Simulation summary

a mean-field microkinetic model on RPBE//rev-vdW-DF2 (worse than guessing on published processes) predicts that ABC-type thermal ALD of Ru on Ru(0001) (A = Ru(CH₂CHCHCH₂)(CO)₃, B = NH₃, C = H₂) (doses: 10 Pa for 2 s then 100 Pa for 10 s then 100 Pa for 10 s, with 5 s purges) (remark: this model missed its lab check; the precursor already loosens a ligand as it lands; the model has no sink for the precursor's carbon, so any that stays limits growth; self-limited growth, with solid C favoured) has a net Ru deposition per ALD cycle at 300 °C of 2.3 atoms/nm² and a net Ru deposition per ALD cycle at 400 °C of 3.2 atoms/nm².